Calculations on ordered Sn0.4Si0.6 (Imm2) (at a pressure of 3 GPa) with DFT-r2SCAN (remark: without LO-TO splitting) yield a highest phonon wavenumber at q = 0 (without LO–TO splitting) of 461 cm⁻¹.